HfO$_{2}$($\bar{1}$11) (monoclinic, hydroxylated, 2.3 terminal OH nm⁻² + 2.3 bridging OH nm⁻²), C atom (in C6H14O3V; bonded to H, O and 2 C; one of 2 alike) of the adsorbed product of the step O-H* + VO(OiPr)3 → O-VO(OiPr)2* + iPrOH, surface concentration Γ = 0.76 nm⁻²; PBEsol ΔSCF on r2SCAN+rVV10 geometries (remark: not checked against measurements; the product may have lower forms); core-level C 1s binding-energy shift (relative to C bonded to H, O and 2 C in gaseous VO(OiPr)3): -0.79 eV